First-principles data

Formula  Space group  Method  Result  measured
PtInTaO₆  No. 102  r2SCAN  density 9.16 g/cm³; energy above competing phases 91 meV/atom; cohesive energy 5.58 eV/atom  -
stibioclaudetite (SbAsO₃)  -  r²SCAN+rVV10  density 5.12 g/cm³; energy above competing phases -15 meV/atom; cohesive energy 4.27 eV/atom  -
Al₂O₃  No. 8  r2SCAN  density 3.35 g/cm³; energy above competing phases 41 meV/atom; cohesive energy 6.41 eV/atom  Al2O3 (phase not stated): density = 3.98 g/cm³, cohesive energy = 3076 kJ/mol (298.15 K, enthalpy of atomisation at 298 K)
TaVO₅  No. 14  r²SCAN+U+rVV10  density 4.67 g/cm³; energy above competing phases -12 meV/atom  -
Sr₂SnO₄  No. 138  r2SCAN  density 5.70 g/cm³; energy above competing phases -11 meV/atom; cohesive energy 5.22 eV/atom  -
MoO₃  No. 167  r2SCAN  density 4.70 g/cm³; energy above competing phases 106 meV/atom; cohesive energy 5.50 eV/atom  MoO3 (molybdite, orthorhombic, Pnma): density = 4.692 g/cm³ (294 K); MoO3 (rhombic, Pnma): cohesive energy = 5.5367 eV per atom (0 K)
Sc18CO6N11  Pmm2  r2SCAN  density 4.38 g/cm³; energy above competing phases -1 meV/atom; cohesive energy 6.70 eV/atom; states at Fermi level 0.18 per eV per atom  -
KBa₂AlTe₄  No. 62  r²SCAN+rVV10  density 4.75 g/cm³; energy above competing phases 49 meV/atom; cohesive energy 3.88 eV/atom  -
MAX-phase V₂GeC  -  r2SCAN  density 6.60 g/cm³; energy above competing phases -20 meV/atom; cohesive energy 5.75 eV/atom; states at Fermi level 0.62 per eV per atom  density = 6.49 g/cm³ (theoretical density from lattice parameters)
Pd3BiTe  R3  r2SCAN  density 9.91 g/cm³; energy above competing phases 31 meV/atom; cohesive energy 3.67 eV/atom; states at Fermi level 0.48 per eV per atom  -
Y₂SnTe₇  No. 65  optB86b-vdW  density 6.40 g/cm³; energy above competing phases 46 meV/atom; states at Fermi level 0.33 per eV per atom  -
KCo₂Te₂  No. 65  r2SCAN  density 5.41 g/cm³; energy above competing phases 86 meV/atom; cohesive energy 3.34 eV/atom  -
NaSrHgBi  P4/nmm  r²SCAN+rVV10  density 7.29 g/cm³; energy above competing phases 21 meV/atom; cohesive energy 2.28 eV/atom  -
orpiment (As2S3)  P21/c  r²SCAN+rVV10  density 3.46 g/cm³; energy above competing phases -27 meV/atom; cohesive energy 3.24 eV/atom  density = 3.43 g/cm³ (orpiment, 298 K); As2S3 (phase not stated): cohesive energy = 3.32 eV per atom (heats of formation)
BaNiO₂  No. 129  r²SCAN+U  density 6.37 g/cm³  -
MgBeSiO4  R3  r2SCAN  density 2.85 g/cm³; energy above competing phases 27 meV/atom; cohesive energy 6.08 eV/atom  -
TlTe₂O₆  No. 12  r2SCAN  density 6.96 g/cm³; energy above competing phases -22 meV/atom; cohesive energy 3.65 eV/atom  -
Mg2NbB6  P6/mmm  r2SCAN  density 4.03 g/cm³; energy above competing phases 10 meV/atom; cohesive energy 5.62 eV/atom; states at Fermi level 0.20 per eV per atom  -
GaSiPN₄  No. 148  r2SCAN  density 4.07 g/cm³; energy above competing phases -56 meV/atom; cohesive energy 5.12 eV/atom  -
ThCu₅Sn  No. 62  r²SCAN+rVV10  density 10.14 g/cm³; energy above competing phases -1 meV/atom; cohesive energy 4.60 eV/atom; states at Fermi level 0.29 per eV per atom  -
BaCuPH  No. 129  r²SCAN+rVV10  density 5.12 g/cm³; energy above competing phases 51 meV/atom; cohesive energy 3.70 eV/atom; states at Fermi level 0.35 per eV per atom  -
chalcopyrite Ga₀.₅Al₀.₅P  -  r2SCAN  density 3.23 g/cm³; energy above competing phases 4 meV/atom; cohesive energy 3.93 eV/atom  -
GeMo₄Se₈  No. 216  r²SCAN+rVV10  density 6.81 g/cm³; energy above competing phases 73 meV/atom; cohesive energy 4.44 eV/atom; states at Fermi level 0.18 per eV per atom  -
Sr₂CoTeO₆  No. 14  r²SCAN+U  density 6.02 g/cm³; energy above competing phases -42 meV/atom  -
SnSbSe  No. 156  r²SCAN+rVV10  density 6.14 g/cm³; energy above competing phases 45 meV/atom; cohesive energy 3.26 eV/atom  -
WO₂(SeO₃)  No. 14  r²SCAN+D4  density 5.90 g/cm³; energy above competing phases 33 meV/atom  -
CoSi3  Im-3  r2SCAN  density 3.69 g/cm³; energy above competing phases 568 meV/atom; cohesive energy 4.42 eV/atom; states at Fermi level 0.53 per eV per atom  -
TlCuO  No. 15  r²SCAN+U  density 7.95 g/cm³; energy above competing phases 21 meV/atom  -
Cs₄Pr₂Se₃S₄  No. 3  r2SCAN  density 4.45 g/cm³; energy above competing phases 33 meV/atom  -
Nd₄TaN₅  No. 12  r2SCAN  density 9.00 g/cm³; energy above competing phases 57 meV/atom; states at Fermi level 0.22 per eV per atom  -
TiAlB₄  No. 191  r2SCAN  density 3.85 g/cm³; energy above competing phases 70 meV/atom; cohesive energy 6.01 eV/atom; states at Fermi level 0.28 per eV per atom  -
Ra₈Hg₄Sn₃Bi  No. 25  r2SCAN  density 7.69 g/cm³; energy above competing phases 60 meV/atom; cohesive energy 2.24 eV/atom; states at Fermi level 0.41 per eV per atom  -